Computed values

MACE-MPA-0+D3(BJ) (machine-learned potential) run on TaNbS5 (space group Pmn21) (remark: doubtful: it relaxed to a cell whose proportions differ from the given one's by over 8%) finished: heat of formation = -0.7 eV per atom
LDA run on Mg3Zn2O5 (space group R-3m) (remark: doubtful: it includes the strain energy of another functional's geometry) finished: heat of formation = -2.3 eV per atom
PBE run on orthorhombic intermetallic Rb3NiSn4 (space group Pmmn) finished: volume = 39 Å3/atom
HSE06+D4 run on rhombohedral MgInAlO4 (magnesium indium aluminum oxide) (space group R3m), +1% axial strain in the [1-100] direction finished: computed min. direct gap = 4.237 eV
PET-MAD-S 1.6 (machine-learned potential) run on trigonal intermetallic W2Mo (space group P-3m1), biaxially strained by -1.5% in the (0001) plane (remark: without LO-TO splitting) finished: highest-frequency Γ mode without LO–TO splitting = 212 cm-1
LDA run on monoclinic Cu4InGa3O8 (copper indium gallium oxide) (space group C2/m), biaxially strained by +1.6% in the (001) plane finished: strain energy per atom = 4.806 meV per atom, direction-averaged in-plane stress σip (positive for tension) = 4.276 GPa
GW (G0W0 from PBE) run on rhombohedral HfSiC2 (space group R3m), at 9 GPa finished: computed min. direct gap = 1.650 eV
PBE+D3(BJ) run on PbSiI6 (space group C2) finished: volume = 39 Å3/atom
PBEsol run on ZrSi (space group Fm-3m), on the lattice of ZrAs finished: D(E) averaged from about 0.2 eV below to about 0.2 eV above EF = 0.254 states/eV per atom, ⟨vF⟩ = 4.345 10⁵ m/s, G_VRH = 45.28 GPa, Young's modulus (Voigt–Reuss–Hill average) = 118.6 GPa, elastic tensor component C11 = 250.1 GPa, elastic tensor component C12 = 31.13 GPa
LDA run on MnFe2 (space group P-3m1) finished: lattice constant a = 2.401 Å, length of lattice vector c = 5.877 Å, ρ_calc = 9.432 g/cm^3, average nearest-neighbour interatomic distance = 2.396 Å, minimum first-shell distance around Mn = 2.396 Å, distance from Mn to its farthest first-shell neighbor = 2.401 Å
HSE06 run on tetragonal ScPb2SbO6 (space group P4/mmm) finished: computed min. direct gap = 3.386 eV
PBEsol run on cubic GaBAs2 (space group F-43m) finished: computed VBM–CBM gap = 0.0 eV